compound  space group  system  method  elastic constant C33 [GPa]  elastic constant C44 [GPa]  polycrystalline Poisson's ratio ν (Hill average)  longitudinal wave speed c_L in a polycrystal [km/s]  isotropic aggregate V_S [km/s]  Debye temperature from elastic constants [K]
FeRuSc4  I422  at 4 GPa  r2SCAN  191.0  14.31  0.375  5.448  2.436  309.8